Simulation summary

| crystal | system | theory | remark | Ru Bader charge (ground state) [e] | Ru Bader charge (core-hole state, incl. hole charge) [e] | initial-state Ru 3d5/2 CLS range over like atoms (max − min) [eV] |
|---|---|---|---|---|---|---|
| clean (0001) surface of ruthenium | surface Ru atom (bonded to 9 Ru, and to Pt of the adsorbate; level with the adsorbate-free surface's top heavy atom; one of 3 alike) beside reacted Pt(MeCp)Me3 (split into C2H6Pt (on Ru), C6H7 (on Ru) and CH3 (on Ru)), adsorbate coverage of 0.99 per nm² | r2SCAN on r2SCAN+rVV10 geometries | other products may be lower | 0.01 | -0.29 | 0.26 |